Computed values

Cd2GeMgSe2Te2 in P3m1, #156 by r2SCAN+rVV10 => mass per unit volume 5.48 g/cm3, energy relative to competing phases 129 meV per atom, crystal binding energy relative to isolated atoms 2.94 eV/atom
InO5Ti2 in P2/m, #10 by revTPSS => mass per unit volume 4.52 g/cm3
aluminium diboride (AlB2) in Cmcm, #63 by r2SCAN meta-GGA => mass per unit volume 2.82 g/cm3, energy relative to competing phases 38 meV per atom, crystal binding energy relative to isolated atoms 5.35 eV/atom, density of states at the Fermi level 0.11 per eV per atom; vs measured: AlB2 (P6/mmm): density = 3.2 g/cm³ (specific gravity)
AgCuGa2O4 in P-6m2, #187 by r2SCAN meta-GGA => mass per unit volume 6.78 g/cm3, energy relative to competing phases 29 meV per atom, crystal binding energy relative to isolated atoms 4.41 eV/atom
ScInTe2 in R-3m by r2SCAN meta-GGA => mass per unit volume 5.59 g/cm3, crystal binding energy relative to isolated atoms 3.73 eV/atom, density of states at the Fermi level 0.104 per eV per atom
GaAl2Bi2 in I-4 by r2SCAN meta-GGA => mass per unit volume 5.87 g/cm3, energy relative to competing phases 140 meV per atom, crystal binding energy relative to isolated atoms 2.79 eV/atom, density of states at the Fermi level 0.48 per eV per atom
Al2N4SiZn in I-42m, #121 by r2SCAN meta-GGA => mass per unit volume 4.09 g/cm3, energy relative to competing phases 8 meV per atom, crystal binding energy relative to isolated atoms 5.35 eV/atom
In7Pd9Se4 in R-3m, #166 by r2SCAN+rVV10 => mass per unit volume 8.91 g/cm3, energy relative to competing phases 100 meV per atom, crystal binding energy relative to isolated atoms 3.97 eV/atom, density of states at the Fermi level 0.34 per eV per atom